r2SCAN run on S substituting for N near the interface of Al2O3 on GaN(0001), d = 4.1 Å into GaN, interface 1: Ga-polar GaN(0001)/Al2O3 (remark: one site in one model; shallow levels aren't counted) finished: equilibrium defect charge state across the full band gap of GaN = 1 e
HSE06 run on Si_Ga near the interface of the Si3N4-capped polar faces of GaN, in GaN, 1.5 Å from interface 2 (GaN (000-1), N face, against Si3N4), 4 N neighbours (remark: one site in one model; shallow levels aren't counted) finished: equilibrium defect charge state across the full band gap of GaN = 1 e
r2SCAN run on Al_Ga near the pseudomorphic Al0.25Ga0.75N/GaN(0001) heterointerface, in GaN, 1.6 Å from interface 2 (GaN (000-1), N face, against Al0.25Ga0.75N), 4 N neighbours (remark: one site in one model; shallow levels aren't counted) finished: equilibrium defect charge state across the full band gap of GaN = 0.00 e
TASK run on an O vacancy near the interface of HfO2 on GaN(0001), 4.7 Å into the amorphous HfO2 from interface 2, the N face, (000-1), of GaN against HfO2, at a site bonded to 3 Hf (remark: one site in one model; shallow levels aren't counted; a lower structure may be missing) finished: equilibrium defect charge state across the full band gap of GaN = 2 e